Simulation summary

compound, space group, method, enthalpy of formation [eV per atom]
La8Au2Si, No. 12, r²SCAN, -0.5
Sc3Bi2Se, No. 12, r²SCAN+rVV10, -1.2
LaTi(PO4)2, No. 5, r²SCAN+U, -3.1
ordered TlTe0.5Se1.5, No. 15, r²SCAN+rVV10, -0.2
Cs5Pb2S4, No. 12, r²SCAN+rVV10, -1.0
SrCu4Zn4, No. 87, r²SCAN, -0.1
ScMg3, P4/mmm, r²SCAN, 0.0
Mg5Ag4In, P4/mmm, r²SCAN, -0.2
MnPd6In5, Cmmm, r²SCAN, -0.6
SrPbMo2O8, I-4m2, r²SCAN, -2.3
AlTi3N4, No. 221, r²SCAN, -1.7
Y8SiSe4S3, No. 166, r²SCAN, -2.0
CaScPdPt, No. 216, r²SCAN, -0.9
K4Zn3InF12, Im-3m, r²SCAN, -2.7
Sc4AlC2Bi, No. 187, r²SCAN, -0.7
MoPdPt6, No. 123, r²SCAN, -0.2